compound  space group  case  method  remark  result
B diffusion in bulk bcc Mo  -  -  RPBE  the same calculation in r2SCAN missed its lab check  sum of migration energy and any defect formation energy 1.20 eV
gas-phase ion-pair formation e⁻ + TeCl(NHMe) → TeCl⁻ + NHMe⁺ (rearranged) + e⁻  -  -  CCSD(T)//ωB97X-D3(BJ)  not checked against measurements  0 K thermochemical limit for the reaction 5.85 eV
diamond cubic Si  Fd-3m  Mn on Si's site, charge -1, spin 2, about Cs symmetry, nucleus: Si with 4 Si at 2.33 to 2.36 Å, 3.94 Å from the atom with the most spin  HSE06 hybrid DFT  may be spin-contaminated  local spin population from Voronoi analysis 0.010 electrons; N_s↑ − N_s↓ in the atom's PAW sphere 0.003 electrons; N_p↑ − N_p↓ in the atom's PAW sphere 0.005 electrons; d-orbital spin population in the atom's PAW sphere -0.001 electrons
bare Ge(100), with buckled dimers (p(2×2))  -  B atom (in B2H6; bonded to 4 H) of reacted B2H6 (rearranged), coverage 0.78 per nm²  r2SCAN ΔSCF on r2SCAN+rVV10 geometries  not checked against measurements; other products may be lower  B 1s BE shift (reference: B attached to B and 4 H in B2H6 vapor) -3.12 eV; initial-state B 1s binding energy shift with respect to B bound to 4 H and another B in gaseous B2H6 -0.22 eV; final-state contribution to the B 1s core-level shift relative to B bonded to 4 H and B in gas-phase B2H6 -2.90 eV
SiO2(101) surface (α-cristobalite) bearing 4.9 OH/nm² as single silanols  -  reaction O-Si(nPr)Cl2* + H2O + H2O → O-Si(nPr)Cl(OH)* + HCl + H2O (co-reactant's ligand exchange; following O-H* + Si(nPr)Cl3 → O-Si(nPr)Cl2* + HCl; the grafted Si is bonded to one O of the surface), A = 1.63 nm² per surface cell  transition-state theory on ωB97M-V//r2SCAN+rVV10 with a CCSD(T) cluster correction  r2SCAN+rVV10 missed its lab check on barriers; a higher saddle may lie on the way; a lower path may exist  log10(k/s⁻¹) from the adsorbed state at 100 °C 1.6; log10(k/s⁻¹) from the adsorbed state at 200 °C 4.1; log10(k/s⁻¹) from the adsorbed state at 300 °C 5.8; log10(k/s⁻¹) from the adsorbed state at 400 °C 7.0
a-InGaZnO4 (low density, 5.24 g/cc)  -  In atom (with a share of the trapped electrons; neighbours O at 2.12, 2.16 and 2.28 Å; nearest metal Zn at 2.60 Å; 1.79 Å from the defect) at an O vacancy (charge 0; the missing O was bonded to 1 In and 2 Zn; nearest metals Zn at 1.6 Å, In at 1.8 Å, Zn at 2.1 Å, Zn at 3.8 Å and In at 4.0 Å)  HSE06 on r2SCAN geometries  such values missed their lab check, which had only other elements; a learned potential made the glass  ¹¹⁵In quadrupolar coupling constant C_Q -324 MHz; electric-field-gradient (EFG) asymmetry η 0.44
GaS monolayer on a polar α-In2Se3 monolayer  -  30°-twisted 2×2-on-√3×√3 heterostructure, misfit strain in the polar layer, its tetrahedral side in contact, its dipole directed toward GaS  rev-vdW-DF2  not checked against measurements  interlayer binding energy E_b 12.18 meV/Å²; vertical distance between the nearest atomic planes of adjacent layers 3.390 Å; electrostatic potential step ΔV (upper minus lower vacuum) 1.160 V
the reaction Ti(N(CH3)2)2* + H* → Ti(N(CH3)2)* + HN(CH3)2* on Si-terminated C49-TiSi2(021) (axes a < c < b)  -  -  harmonic transition-state theory on RPBE//rev-vdW-DF2  the saddle is only one stage's, and another may be higher; DFT didn't follow the whole path  log10 of the forward rate coefficient in s⁻¹ per surface site at 200 °C, for unit coverages of the reactants 0.7; log10 of the forward rate coefficient in s⁻¹ per surface site at 300 °C, for unit coverages of the reactants 3.1; log10 of the forward rate coefficient in s⁻¹ per surface site at 400 °C, for unit coverages of the reactants 4.8; lg(k_rev/s⁻¹) at 300 °C, site-normalised, unit coverages 0.9
amorphous In-Ga-Zn oxide (In:Ga:Zn = 2:1:1)  -  O atom (bonded to 1 Ga and 2 Zn; 3.23 Å from the defect) at an O vacancy (charge 0; the missing O was bonded to 1 In, 1 Ga and 1 Zn; nearest metals Ga at 1.5 Å, In at 1.9 Å, Zn at 2.5 Å, Ga at 3.4 Å and Zn at 3.5 Å)  HSE06 on r2SCAN geometries  such values missed their lab check; a learned potential made the glass  ¹⁷O QCC (C_Q) 4.42 MHz
a free-standing (011) film of 5 cation layers cut from polar orthorhombic (Pmn21) HfO2  -  indexed on a 3.4 × 5.1 × 3.8 Å cell, with 4 H2O taken up on each face per 43 Å² cell, faces named by its polarization as cut  PBEsol on r2SCAN+rVV10 geometries  not checked against measurements; the film left that phase as it relaxed, and what it became depends on the search; some molecules are loosely bound and turn easily; sensitive to the arrangement of H  vacuum level difference between the polar faces (positive minus negative) 0.90 eV
Hf0.5Zr0.5O2 with the monoclinic P21/c structure, Al acceptors on 6.25% of the cation sublattice, O-site vacancies (1.56%) providing charge compensation  -  0% biaxial strain relative to the polar phase's (001) plane, lowest-energy orientation for this phase, one Hf15Zr15Al2O63 SQS cell  r2SCAN+rVV10  -  effective coordination of O atoms 3.3; mean bond length around O 2.112 Å
two-atom system of uncharged Mn and Fe in free space  -  lowest potential curve found, separated-atom asymptote set to zero  scalar-relativistic LDA  not checked against measurements  interatomic potential energy U(r) at r = 1.1 Å 26.06 eV; interatomic potential energy U(r) at r = 1.2 Å 12.20 eV; interatomic potential energy U(r) at r = 1.3 Å 4.908 eV; interatomic potential energy U(r) at r = 1.4 Å 1.102 eV; interatomic potential energy U(r) at r = 1.5 Å -0.897 eV; interatomic potential energy U(r) at r = 1.6 Å -1.790 eV
monoclinic ZrHfO4  No. 7  (F_{O} + H_{i}) complex, C1-symmetry defect of charge 0 at a 3-fold coordinated oxygen site, polar orthorhombic structure with alternating (001) layers of hafnium and zirconium  r2SCAN meta-GGA  -  bond length r(H–Hf) at the defect centre (96-site cell, one-point Brillouin-zone sampling) 1.970 Å; bond length r(F–H) at the defect centre (96-site cell, one-point Brillouin-zone sampling) 2.053 Å; net μ_spin 0 μ_B
shorted FeCAP made of (001)-oriented Pca21 ZrO2 and Ag(111) electrodes  -  sharp-interface monodomain model, 8 cation planes, fcc Ag strained to the film's in-plane cell, cubic fluorite reference for P  HSE06 band edges on the r2SCAN+rVV10 line-up  this method missed its lab check; the electrode is strained by up to 5.3%  conduction-band offset from the electrode Fermi level (P away from the interface) 2.40 eV; φ_Bn at the interface where P points from the film into the electrode 2.32 eV; hole barrier Φ_h at the interface with negative bound polarization charge 3.21 eV; p-type SBH (polarization into the interface) 3.29 eV
the gas-phase silylation HfCl4 + Si2H6 → Hf(SiH3)Cl3 + SiH3Cl  -  -  ωB97X-D3(BJ)  -  ΔS‡(298 K, 1 bar) relative to separated reactants on the singlet surface -164.3 J/(mol K); ΔZPE‡ (singlet, relative to separated reactants) 6.7 kJ/mol
w-CoO(0001) with a bridging OH density of 5.7 × 10¹⁴ cm⁻² (Co native oxide model)  -  reaction Mo(NMe2)4 → Mo(NMe2)3* + NMe2* (with further changes of bonds; Mo(NMe2)4 = tetrakis(dimethylamido)molybdenum), A = 1.40 nm² per cell  optB88-vdW//r2SCAN+rVV10  r2SCAN+rVV10 missed its lab check on barriers; an electron probably moves on adsorption; includes a rearrangement of the surface; this method nearly closes the oxide's gap  surface reaction barrier starting from the adsorbed state 0.55 eV